Calculated properties

HISS gives V_ZnH_2 near the interface of amorphous HfO<sub>2</sub> on amorphous InGaZn<sub>4</sub>O<sub>7</sub> (a-InGaZn<sub>4</sub>O<sub>7</sub> side of interface 1, d = 2.2 Å) (remark: one site in one model; the passivant doesn't stay bonded at the defect; the defect moves or rebonds away from this site; includes a wider rearrangement of the stack; the same calculation in HSE06 missed its lab check) a (+4/+3) charge transition level above the a-InGaZn<sub>4</sub>O<sub>7</sub> VBM of 1.00 eV and a (+3/0) charge transition level above the a-InGaZn<sub>4</sub>O<sub>7</sub> VBM of 1.99 eV.

TASK predicts that O vacancy decorated with 2 H atoms near the amorphous Al<sub>2</sub>O<sub>3</sub>/amorphous InGaZn<sub>4</sub>O<sub>7</sub> interface (a-Al<sub>2</sub>O<sub>3</sub> side of interface 1, d = 0.7 Å) (remark: one site in one model; one charge is only metastable; includes a wider rearrangement of the stack; the same calculation in HSE06 missed its lab check) has a (+2/+1) charge transition level above the a-InGaZn<sub>4</sub>O<sub>7</sub> VBM of 5.35 eV and a (+2/0) charge transition level above the a-InGaZn<sub>4</sub>O<sub>7</sub> VBM of 2.43 eV.